{"compound": "monoclinic LuNbO4", "space_group": "P2/c, monoclinic", "method": "DFT (r2SCAN)", "Lu-site bond length averaged over the 6 nearest neighbours [Å]": 2.289}
{"compound": "monoclinic LuCuSnS3", "space_group": "P21/m, monoclinic", "method": "DFT (PBEsol)", "Lu-site bond length averaged over the 6 nearest neighbours [Å]": 2.663}